DFT results

Formula, Space group, Case, Functional, Remark, Result
HfW2O8, P213, -, r2SCAN, signs depend on the cell's orientation, piezoelectric strain coefficient (d14) 5.6 pC/N
cubic Cr3B7O13Br boracite, -, -, r²SCAN+U and HSE06, -, elastic constant (C11) 347 GPa; elastic constant (C12) 80.9 GPa; elastic constant (C44) 93.1 GPa
Ba4SeS3, Cmmm, at 600 K, r²SCAN+rVV10, -, lattice thermal conductivity within one 100 nm grain (a) 1.7 W/(m K); lattice thermal conductivity within one 100 nm grain (b) 1.6 W/(m K); lattice thermal conductivity within one 100 nm grain (c) 1.8 W/(m K)
SrZnOTe, "P6_3mc, hexagonal", -, r2SCAN, -, mean on site force constant (Sr) 89 N/m; mean on site force constant (Zn) 126 N/m; mean on site force constant (O) 132 N/m; mean on site force constant (Te) 102 N/m